| Formula | Symmetry | System | Theory | Remark | Result |
|---|---|---|---|---|---|
| KLiCdSe₂ (potassium lithium cadmium selenide) | P3m1 | on the lattice of KLiCdS2 | LAK | - | calculated electronic band gap 2.4 eV |
| BaBi₂S₄ (barium bismuth sulfide) | R3̄m | - | r2SCAN+rVV10+SOC | - | average volume per atom 28 Å³ per atom |
| TaNi2Si2 | I4/mmm | - | DFT (PBEsol) | - | N(E) within ~0.2 eV of E_F 0.480 states/eV per atom; polycrystalline shear modulus in the Voigt-Reuss-Hill approximation 83.19 GPa; aggregate Young's modulus Y (VRH) 221.4 GPa; elastic stiffness constant C11 282.2 GPa; elastic stiffness constant C12 187.8 GPa; elastic stiffness constant C13 171.8 GPa |
| SrPdP | P-6m2 | - | rMS-RPBEl | - | average volume per atom 23 Å³ per atom |
| Ba₄SiGeO₈ | Pmn2₁ | - | hybrid DFT (HSE06) | - | calculated electronic band gap 6.1 eV |
| Pt₆AlGe (platinum aluminum germanide) | I4̄2m | - | DFT (PBEsol) | - | mass per unit volume 17.82 g/cm³; mean nearest-neighbor separation 2.567 Å; a 5.476 Å; c-axis length 7.894 Å; average Al-site bond length (12 nearest neighbors) 2.765 Å |
| Hf-Sc-Zn-Ga compound HfScZnGa | I4̄m2 | on the lattice of HfTiZnGa | r2SCAN+SOC | - | calculated electronic band gap 0.0 eV |
| Ca₂SrBaSb₂O | I4mm | -2.4% biaxial strain in the (001) plane | PBEsol0 | - | calculated direct gap E_g,dir 1.704 eV; strain energy 12.05 meV/atom; mean biaxial stress (tension positive) -2.942 GPa |
| CdNiSnSe₄ (cadmium nickel tin selenide) | I4̄ | - | DFT (r2SCAN) | not the ground state | magnetic moment 0.3 Bohr magnetons per atom |
| Na₂TlNbO₄ (sodium thallium niobium oxide) | I4̄2m | - | DFT (PBEsol) | - | formation energy per atom -2.0 eV per atom |
| Ni-Cu compound NiCu₂ | P3̄m1 | +2.25% uniaxial strain along [11-20] | DFT (r2SCAN) | - | mean lateral strain ε_lat -0.710 % |
| SrNi₂As₂ (strontium nickel arsenide) | I4/mmm | - | OFR2 | - | average volume per atom 18 Å³ per atom |
| Ti3Rh5 | P4/mmm | - | DFT (PBEsol) | without LO-TO splitting | highest Γ-point phonon frequency 288 cm-1 |
| Zr-Pd-In compound ZrPdIn₅ | P4/mmm | - | PET-MAD-S 1.6 (machine-learned potential) | - | average volume per atom 22 Å³ per atom |
| NaHgBiF₆ (sodium mercury bismuth fluoride) | P3 | - | DFT (PBEsol) | without LO-TO splitting | highest Γ-point phonon frequency 393 cm-1 |
| In₂IClBr₄ | P1 | - | MACE-MPA-0+D3(BJ) (machine-learned potential) | - | bulk modulus B 10 GPa |
| HfTiCu | I4mm | - | hybrid DFT (HSE06) | - | lowest optical phonon frequency at Γ (imaginary shown as negative) 139.8 cm-1 |
| BaCu₂As₂ (barium copper arsenide) | P4/nmm | - | DFT (r2SCAN) | - | formation energy per atom -0.6 eV per atom |
| ScGa3Se2Te4 | R3m | on the lattice of ScSb3Se2Te4 | DFT-LDA | - | N(E) within ~0.2 eV of E_F 0.480 states/eV per atom |
| SrMgBr₂ (strontium magnesium bromide) | R3̄m | - | MACE-MPA-0 (machine-learned potential) | - | formation energy per atom -1.4 eV per atom |
| La₂PtSe (lanthanum platinum selenide) | R3̄m | - | DFT (r2SCAN) | - | phonon-limited in-plane resistivity ρ_ab at 300 K 48.93 μΩ-cm; c-axis electron-phonon resistivity at 300 K 132.2 μΩ-cm; EPC constant λ 0.274; mean free path of electrons at 300 K 6.301 nm |
| InB2P2Sb | P3m1 | - | PET-MAD-S 1.6 (machine-learned potential) | - | lowest optical phonon frequency at Γ (imaginary shown as negative) 67.54 cm-1 |
| Ti-Ta-W-Mo compound TiTaWMo | Pm | - | PET-OMat-S (machine-learned potential) | without LO-TO splitting | highest Γ-point phonon frequency 243 cm-1 |
| TaCu2 | I4/mmm | - | DFT (r2SCAN) | - | formation energy per atom 0.1 eV per atom |